First-principles data

Formula  Space group  Case  Functional  Remark  Result
NH adsorbed on hydroxylated monoclinic ZrO2(-111) with 4.5 × 10¹⁴ bridging OH per cm²  -  adsorbed as the whole molecule, 0.75 per square nanometre  r2SCAN+rVV10 in VASP  not checked against measurements  adsorption energy (negative if bound) -2.10 eV
In2O3 in the amorphous state  -  O atom (bonded to 4 In; 3.32 Å from the defect) at interstitial H (charge +1; as a hydroxyl; nearest metals In at 2.6 Å, In at 2.7 Å, In at 2.8 Å, In at 2.9 Å and In at 3.1 Å)  LAK on r2SCAN geometries  such values missed their lab check; a learned potential made the glass  ¹⁷O quadrupolar coupling constant C_Q -2.21 MHz
reaction Ru(EtCp)(dmpd)* → Ru(CH3C(CH2)CHC(CH2)CH2)(EtCp)* + H* on Ru(10-15)  -  dmpd: 2,4-dimethylpentadienyl  rev-vdW-DF2  this method puts whole depositions too far uphill  reaction energy E_rxn, non-interacting separate adsorbates -1.36 eV
SrPdIn2  Cmcm  r2SCAN structure, axes a < c < b  r²SCAN  -  ballistic-limit conductance per cross-sectional area, current crossing the (001) plane 0.472 ×10¹⁵ S/m²; ballistic-limit conductance per cross-sectional area, current crossing the (100) plane 0.388 ×10¹⁵ S/m²; ballistic-limit conductance per cross-sectional area, current crossing the (010) plane 0.337 ×10¹⁵ S/m²; ballistic-limit conductance per cross-sectional area, current crossing the (110) plane 0.383 ×10¹⁵ S/m²; ballistic-limit conductance per cross-sectional area, current crossing the (101) plane 0.412 ×10¹⁵ S/m²; ballistic-limit conductance per cross-sectional area, current crossing the (011) plane 0.447 ×10¹⁵ S/m²